crystal, system, method, remark, result
polar orthorhombic (Pca21) ZrO2 with Ge on 6.25% of the cation sites, "fully relaxed, one Zr30Ge2O64 SQS, uniform switching through the tetragonal P4_2/nmc structure", r2SCAN+rVV10, not checked against measurements; the path passes a structure below both polar states, switching barrier E_b 19.2 meV per formula unit
polar orthorhombic (Pca21) ZrO2 with Bi on 6.25% of the cation sites and compensating vacancies on 1.56% of the O sites, "stress-free, one quasi-random Zr30Bi2O63 cell, uniform polarization reversal with oxygen crossing the cation planes, through Pbcm", DFT (PBEsol), not checked against measurements, "switching barrier E_b 129.7 meV per formula unit; ΔE(reversed − initial), same dopant site occupancy 1.4 meV per formula unit; spontaneous polarization P_s (half the switched charge along c) 66.1 μC/cm²"
wurtzite AlN with Zn on 25% of the cation sites and W on 8.33% of the cation sites, "stress-free, one quasi-random Al32Zn12W4N48 cell, lowest unconstrained path found for polarization reversal in 48 formula units", DFT-LDA, not checked against measurements, switching barrier E_b 89.2 meV per formula unit
"GaN (wurtzite), B content 16.7% of cation sites", "zero stress, single Ga40B8N48 SQS, homogeneous polarization switching via the nonpolar h-BN-like phase", DFT (PBEsol), not checked against measurements, "switching barrier E_b 391.6 meV per formula unit; ΔE(reversed − initial), same dopant site occupancy 3.1 meV per formula unit"